Calculated properties

Formula, Symmetry, Theory, Result
TmTe3, Cmcm, r2SCAN+rVV10, plasma frequency 6.10 eV; rms Fermi velocity 14.9 ×10⁵ m/s; resistivity times mean free path 20.3 ×10⁻¹⁶ Ω m²; lowest plasma frequency 0.59 eV; highest plasma frequency 7.62 eV; resistivity times mean free path along best axis 13.1 ×10⁻¹⁶ Ω m²
monoclinic AmI₂·2H₂O, "C2/c, no. 15", r2SCAN shifted to the HSE06 gap, refractive index at long wavelengths 1.96; electronic permittivity 3.82; refractive index at 589 nm 2.03; birefringence at long wavelengths 0.149; birefringence at 589 nm 0.176; onset of direct absorption at 1 per μm 3.15 eV